DFT results

Crystal  Space group  System  Method  Remark  Result  expt.
cubic Mn₃Ga  Fm3̄m  under an applied pressure of 1.5 GPa  PBEsol+DMFT  -  largest paramagnetic-state d-shell local moment at long times 2.220 μB; largest instantaneous d-shell moment m_inst 2.766 μB  -
Cd₄PbS₃Te₂  Cm  in the unit cell of Cd₄HgS₃Te₂  r²SCAN  -  conduction-band effective mass 0.38 m0  -
Pb₄Mg₂Se₅Te  P3̄m1  +1.2% (112̄0) biaxial strain  PET-OMAD-S (machine-learned potential)  -  strain energy per atom 2.043 meV atom⁻¹; avg. in-plane stress (+ = tension) 1.007 GPa  -
GaAlTe₂  I4/mcm  in the unit cell of GaAlSe₂  DFT-LDA  -  computed Eg 0.0 eV  -
C₂Cl₄N₃P  Cmcm  ε = -3% along [001], all other strain components zero  HSE06+D3  doubtful  conduction-band effective mass 3.62 m0  -
SrCu2SiS4  P-42c  -  r²SCAN  -  crystallographic density Dx 3.635 g/cm3; average nearest-neighbor distance 2.289 Å; lattice parameter along the a axis 5.444 Å; lattice parameter c 11.44 Å  SrCu2SiS4 (phase not stated): density = 3.825 g/cm³ (X-ray density, trigonal)
Mg4SSe3  Pmm2  -  BLYP+D3(BJ)  -  compression modulus 52 GPa  -
Hg₃Zn₄Te₇  R3m  R3m configuration, 43% heteroatomic pairs  PET-OMat-S (machine-learned potential)  -  second-order elastic constant C44 15.46 GPa; polycrystalline Poisson's ratio ν (Hill average) 0.305; polycrystalline longitudinal sound velocity 3.062 km/s; vt (polycrystal) 1.623 km/s; ΘD (elastic) 169.1 K  -
Y₃Pt₃Sn  Cmcm  -  MACE-MPA-0 (machine-learned potential)  -  ΔEf -1.1 eV per atom  -
C₄H₆N₄O₃S₂  P1̄  under an applied pressure of 6 GPa  r²SCAN+D3(BJ)-ATM  doubtful  hole effective mass (harmonic mean over directions) 4.037 m0  -
Rh7Au  Fm-3m  -  HSE  -  ΔEf 0.1 eV per atom  -
CrC₂  P6/mmm  -  r²SCAN  not the ground state  V/N 8 A^3/atom  -
Cu₂HgGeSe₂Te₂  Fmm2  -  r²SCAN  -  V/N 26 A^3/atom  -
InBiS₂  R3̄m  -  MACE-MPA-0 (machine-learned potential)  -  GH 21.72 GPa; Young's modulus (Voigt–Reuss–Hill average) 59.26 GPa; second-order elastic constant C11 99.48 GPa; second-order elastic constant C12 56.12 GPa; second-order elastic constant C13 38.55 GPa; second-order elastic constant C33 211.2 GPa  -
Hf₂NbS₅Te  Cm  -  r²SCAN  -  DOS within ~0.2 eV of EF 0.372 states/eV per atom  -
Mg₂HgZnS₄  Cm  -  HSE  -  ΔEf -1.1 eV per atom  -